Calculated properties

Task: estimate the harmonic transition-state theory on RPBE//rev-vdW-DF2 result for the dissociation of adsorbed MoO2I2 into adsorbed MoO2I and I on NH-precovered Mo(321) (12.6 NH per nm²) (supercell area of 1.11 nm²) (remark: it may split as it lands; may be too fast, as any rise to the separated fragments isn't counted).
Answer: log10 k_fwd (s⁻¹) at 200 °C 8.5, log10 k_fwd (s⁻¹) at 300 °C 9.2 and log10 k_fwd (s⁻¹) at 400 °C 9.8

Task: estimate the harmonic transition-state theory on RPBE//rev-vdW-DF2 result for RhO2(a) → RhO(a) + O(a) on the Rh(100) facet.
Answer: log10 k_fwd (s⁻¹) at 200 °C 8.8, log10 k_fwd (s⁻¹) at 300 °C 9.6, log10 k_fwd (s⁻¹) at 400 °C 10.2 and log10 of the reverse reaction rate per site in s⁻¹ at unit coverages and 300 °C 9.9

Q: What does harmonic transition-state theory on RPBE//rev-vdW-DF2 give for CH* → C* + H* on Ir(100)?
A: The log10 k_fwd (s⁻¹) at 200 °C is 3.0, the log10 k_fwd (s⁻¹) at 300 °C is 4.9, the log10 k_fwd (s⁻¹) at 400 °C is 6.1 and the log10 of the reverse reaction rate per site in s⁻¹ at unit coverages and 300 °C is 5.0.